DFT results

* Si-site S complexed with H in the vicinity of the Si(001)–SiO2 interface, 4.0 Å into the Si from interface 1: r2SCAN meta-GGA (remark: one site in one model; shallow levels aren't counted) charge state stable for all Fermi levels in the Si band gap 1 e